{"compound": "CaLa2TiO6", "space_group": "R3", "method": "SevenNet-l3i5 (machine-learned potential)", "volume [Å^3/atom]": 14.1}
{"compound": "ordered Ga0.25Al0.75As0.5Sb0.5", "space_group": "P3m1", "method": "PET-OMat-S (machine-learned potential)", "enthalpy of formation [eV atom⁻¹]": -0.24}
{"compound": "ordered GaSb0.4As0.6", "space_group": "I-4m2", "method": "DFT (PBEsol)", "minimum optical phonon frequency ω_min at the Γ point (imaginary modes negative) [1/cm]": 45.06}
{"compound": "ordered CuIn0.5Ga0.5S2", "space_group": "I-4", "system": "+1.5% uniaxial strain along [110]", "method": "DD-RSH-CAM", "calculated band gap [eV]": 2.22}
{"compound": "ScAgO2", "space_group": "P63/mmc", "system": "at 4 GPa", "method": "DFT (PBEsol)", "remark": "without LO-TO splitting", "highest phonon wavenumber at q = 0 (without LO–TO splitting) [1/cm]": 696}
{"compound": "ordered TaNbVAs0.5P2.5", "space_group": "Cm", "method": "DFT (r2SCAN)", "density of states within about 0.4 eV of the Fermi energy [states/eV per atom]": 0.301, "energy of mixing ΔE_mix (reference states: Ta2Nb4AsP5 and Ta2V4AsP5, both in space group Cm) [meV/atom]": 14.99}
{"compound": "W2CoPt", "space_group": "Pmm2", "method": "r2SCAN+rVV10", "density of states within about 0.2 eV of the Fermi energy [states/eV per atom]": 0.516, "Fermi velocity averaged over the Fermi surface [10⁵ m/s]": 4.982}
{"compound": "Hf2ZrIr6Pt3", "space_group": "C2/m", "system": "+1.5% biaxial strain in the (001) plane", "method": "DFT (r2SCAN)", "density of states within about 0.4 eV of the Fermi energy [states/eV per atom]": 0.499, "strain energy per atom [meV/atom]": 12.84, "average in-plane stress (tensile positive) [GPa]": 8.490}
{"compound": "HfTiZnIn", "space_group": "P4mm", "method": "DFT (r2SCAN)", "c-axis resistivity scaling figure of merit (ρ0λ) [10⁻¹⁶ Ω m²]": 20.07}
{"compound": "ordered Mg0.5Cd0.5Se", "space_group": "R3m", "method": "DFT (r2SCAN)", "enthalpy of formation [eV atom⁻¹]": -1.11}
{"compound": "Cs2CaMg2S4", "space_group": "C2/m", "method": "DFT (r2SCAN)", "volume [Å^3/atom]": 28.4}
{"compound": "Cr6MnCoSn4", "space_group": "I4mm", "method": "DFT-LDA", "magnetic moment [μB per atom]": 0.00}
{"compound": "NbW2S4", "space_group": "C2/m", "method": "hybrid DFT (HSE06)", "enthalpy of formation [eV atom⁻¹]": -0.70}
{"compound": "TiAu5", "space_group": "Cmmm", "system": "at 5 GPa", "method": "DFT (PBEsol)", "volume [Å^3/atom]": 16.3}
{"compound": "Hf5BN4", "space_group": "I4/m", "system": "at 6 GPa", "method": "DFT (r2SCAN)", "density of states within about 0.2 eV of the Fermi energy [states/eV per atom]": 0.238}
{"compound": "ZrOHI", "space_group": "R-3m", "system": "at 8 GPa", "method": "r2SCAN+D3(BJ)", "remark": "without LO-TO splitting", "highest phonon wavenumber at q = 0 (without LO–TO splitting) [1/cm]": 1360}